We ran vdW-DF3-opt1 on V₈Au [I4/mmm] and found that its N(E) within ~0.2 eV of EF is 1.025 states/eV per atom.
When Y2PtGa2 [C2/m] is calculated with r2SCAN+D3(BJ), the N(E) within ~0.2 eV of EF is 0.527 states/eV per atom.
We ran rVV10 on a freestanding sheet of Ni₃GaTe₂ [P6₃/mmc] (layer number N = 1) and found that its N(E) within ~0.2 eV of EF is 0.674 states/eV per atom.
We ran rVV10 on Lu₂PbCl₂ [R-3m] and found that its N(E) within ~0.2 eV of EF is 0.237 states/eV per atom, its polycrystalline shear modulus in the Voigt-Reuss-Hill approximation is 13.66 GPa, its aggregate Young's modulus Y (VRH) is 35.14 GPa, its stiffness matrix element C11 is 54.14 GPa, its stiffness matrix element C12 is 20.88 GPa and its stiffness matrix element C13 is 17.45 GPa.
We ran DFT-r2SCAN on the (10-11) face of Sc₄Ir₂Si [R-3m] (t_film = 15.4 Å) and found that its N(E) within ~0.2 eV of EF is 0.616 states/eV per atom.
We ran DFT-PBEsol on the (110) face of Pd₄P [I4₁/a] (t_film = 7.2 Å) and found that its N(E) within ~0.2 eV of EF is 0.502 states/eV per atom.
When the (001) face of PdNi₂Sn₄ [C2/m] (t_film = 5.1 Å) is calculated with r2SCAN+rVV10 (remark: doubtful), the N(E) within ~0.2 eV of EF is 0.587 states/eV per atom.
When a freestanding sheet of PdBr₃ [C2/m] (2L) is calculated with HSE06+D3(BJ) (remark: doubtful: the cells may differ in a second way, such as a distortion that only some of them made, so their differences needn't come from the stated change), the N(E) within ~0.2 eV of EF is 0.556 states/eV per atom.
When the (11-20) face of V₂CoNiSi₂ [R-3m] (t_film = 5.7 Å) is calculated with DFT-r2SCAN, the N(E) within ~0.2 eV of EF is 0.661 states/eV per atom, the spin polarization P close to the Fermi level is 25.71 % and the max. atomic spin moment ms is 2.173 μ_B.
When the (110) face of Nb₂MoNi [P4/mmm] (t_film = 6.8 Å) is calculated with DFT-r2SCAN, the N(E) within ~0.2 eV of EF is 0.947 states/eV per atom.
When the (001) face of TiCu₄ [Pnma] (t_film = 12.8 Å) is calculated with DFT-HSE06, the N(E) within ~0.2 eV of EF is 0.431 states/eV per atom.
We ran DFT (LDA) on the (001) face of YNi₄As₂ [P4₂/mnm] (t_film = 5.6 Å) and found that its N(E) within ~0.2 eV of EF is 0.948 states/eV per atom.
When the (100) face of CaCo₂Si₂ [I4/mmm] (t_film = 7.7 Å) is calculated with DFT-r2SCAN, the N(E) within ~0.2 eV of EF is 0.584 states/eV per atom.
When NiAgCu₂ [R3m] is calculated with DFT-PBEsol, the N(E) within ~0.2 eV of EF is 0.557 states/eV per atom, the polycrystalline shear modulus in the Voigt-Reuss-Hill approximation is 51.71 GPa, the aggregate Young's modulus Y (VRH) is 140.3 GPa, the stiffness matrix element C11 is 258.0 GPa, the stiffness matrix element C12 is 132.8 GPa and the stiffness matrix element C13 is 105.5 GPa.
When the (111) face of Ti₃Ga [Pm-3m] (t_film = 13.7 Å) is calculated with HISS, the N(E) within ~0.2 eV of EF is 0.839 states/eV per atom.
We ran DFT-PBEsol on the (110) face of Pt₂AuZn₃ [P4/mmm] (t_film = 8.0 Å) (remark: doubtful) and found that its N(E) within ~0.2 eV of EF is 0.351 states/eV per atom.